1. (010)-oriented triclinic In2Pd8La surface (P-1), 18.5 Å thick layer: r2SCAN workfunction 4.53 eV
2. 2H-niobium(IV) sulfide, Cl replacing S (ClS), 1/16 substitution: optB88-vdW (remark: doubtful: the cells may differ in a second way, such as a distortion that only some of them made, so their differences needn't come from the stated change) electronic density of states near the Fermi level (within about 0.4 eV) 0.604 states/eV per atom
3. MgRh3In2 (P-3m1), (10-10) surface, 15.5 Å film: LDA workfunction 4.45 eV
4. Sc3InAl4N8 (Pm), neutral N vacancy (site 2 of 8), 48-atom cell, from the pure elements: LDA (remark: doubtful: it includes the strain energy of another functional's geometry) defect formation enthalpy ΔHf 5.03 eV
5. (001)-oriented orthorhombic silver(I) sulfide surface (P212121), 10.6 Å thick layer: r2SCAN+D4 E_vac − E_VBM 5.54 eV
6. Na2Nb2Se3S (P3m1), neutral S vacancy, 32-atom cell: PBEsol+DMFT long-time d-shell moment in the paramagnet (maximum over sites) 0.061 μ_B, highest instantaneous on-site magnetic moment of the d electrons 1.719 μ_B
7. Mg6In2N (Fm-3m), (111) surface, 5.1 Å film: r2SCAN surface energy σ 0.62 J m-2
8. orthorhombic Ni2NbTi (Imma): TM calculated band gap 0.00 eV